Computed values

An H atom (of a hydroxyl; nearest O at 0.996 and 1.74 Å; its O has Zn at 2.12 Å (which has 4 O), Zn at 2.13 Å (4 O), In at 2.21 Å (6 O)) at interstitial H (charge +1; as a hydroxyl; nearest metals Zn at 2.5 Å, In at 2.6 Å, Zn at 2.6 Å, In at 2.8 Å and In at 3.0 Å) in amorphous InGaZnO4 of low density (4.75 g/cm³) was studied in DFT (r2SCAN) (remark: such values missed their lab check, which had only other elements; a learned potential made the glass), where its ²H quadrupolar coupling constant (C_Q) equals 0.204 MHz and its quadrupole asymmetry parameter η equals 0.06.

An H atom (neighbours In at 1.70 Å (which has 4 O), In at 2.11 Å (5 O); nearest O at 2.26 and 2.40 Å) at an O vacancy holding one H (charge -1; as H on metal; the missing O was bonded to 3 In and 1 Ga; nearest metals Ga at 1.6 Å, In at 2.2 Å, In at 2.4 Å, In at 2.5 Å and Ga at 3.4 Å) in a-In–Ga–Zn–O with cation ratio In:Ga:Zn = 2:1:2 was studied in HSE06 on r2SCAN geometries (remark: such values missed their lab check, which had only other elements; a learned potential made the glass; it may ionize in a larger cell; metals trap two of the electrons, and in HSE06 such forms are almost never as stable as charge +1; includes a lasting rearrangement of the glass), where its ²H quadrupolar coupling constant (C_Q) equals 0.072 MHz and its quadrupole asymmetry parameter η equals 0.15.